Calculated properties

Na3MgNbO5 (space group C2/m) (ion: Na, by: vacancy, directions: 1) was studied in a learned potential (on structures that it relaxed and DFT didn't), where its Em(V_Na) along the lowest-barrier path (MLIP) equals 0.93 eV.